First-principles data

α-aluminium oxide, platinum-for-aluminum substitution, 1E20 defects/cm3 of charge -3, Pt relaxes away from the ideal site, phonon scattering by carriers not included by r2SCAN + T-matrix and Boltzmann transport (remark: this method missed its lab check on dopants that give free carriers; the defect's scattering is probably a little low; may not be converged in the phonon mesh) → phonon thermal conductivity normal to the c-axis at room temperature 19.7 W/mK, lattice contribution to the thermal conductivity in the c direction at room temperature 20.5 W/mK
fluorinated anatase TiO2(101), with 5.2 terminal F and 5.2 bridging F per nm², etch step *TiF + *O + HF(g) + H2O(g) → *TiF-F + *O-H + H2O(g), where F is shared with Ti (HF splitting its H-F bond over TiF and O, with H2O as the proton's relay), at a site with one Ti that starts bonded to O at 1.86, O at 1.93, O at 1.93, O at 1.96, O at 2.00 and F at 1.98 Å, 1.16 nm² cell by r2SCAN+rVV10 (remark: the saddle covers only a later part of the step; so low a frequency is only rough) → TS imag. freq. (lower limit) 86 cm⁻¹
4H-SiC (P63mc), C on Si's site next to O on C's site, 4H polytype, charge +1, spin 1/2, on the hexagonal site of C and the quasi-cubic site of Si, about Cs symmetry, nucleus: Si with 4 C at 1.87 to 1.93 Å, 3.04 Å from the atom with the most spin, mean of 2 alike by HSE06 → integrated spin magnetization in the atom's Voronoi volume 0.018 electrons, integrated s spin density inside the atomic PAW sphere 0.002 electrons, p-projected spin magnetization within the atom's PAW sphere 0.006 electrons, d-orbital spin population in the atom's PAW sphere 0.002 electrons
cristobalite-like GeSe2 (I-42d), interstitial Ti by r2SCAN+rVV10 with HSE06 band edges (remark: a lower state may be missing; a charge may not be stable; a further charge may be stable) → most positive stable charge 3 e, minimum stable charge state -3 e
dissociation of adsorbed Zr(CH3O)(CH3) into adsorbed Zr(CH3O) and CH3 on Si-terminated ZrSi2(021) (lattice parameters c < a < b) by harmonic transition-state theory on rev-vdW-DF2 (remark: this method missed its lab check on barriers) → log10 k_f(200 °C) in s⁻¹ 9.9, log10 k_f(300 °C) in s⁻¹ 10.4, log10 k_f(400 °C) in s⁻¹ 10.8, log10 k_b (s⁻¹ per site, unit coverages) at 300 °C 4.0
reaction chd* → cyclo[CH2CHCHCHCHCH]* + H* on Al/Ru-terminated RuAl(110), chd: 1,3-cyclohexadiene by RPBE//rev-vdW-DF2 (remark: not checked against measurements) → surface reaction energy ΔE, each adsorbate in its own cell -0.34 eV
pristine AlAs(110), reaction GaCl(g) → GaCl* (adsorption of a growth species), simulation box cross-sectional area: 1.36 nm2 by r2SCAN+rVV10 → shortest bond from the adsorbed Ga to the surface's As 2.63 Å, shortest bond from the adsorbed Ga to the surface's Al 2.76 Å, shortest bond from the adsorbed Cl to the surface's Al 2.27 Å
Al (Fm-3m), Mo-H pair (Mo on Al's site and interstitial H), 108-site supercell by RPBE on rescaled r2SCAN geometries (remark: not checked against measurements) → binding energy of the lowest-energy configuration found (positive = attractive) 0.204 eV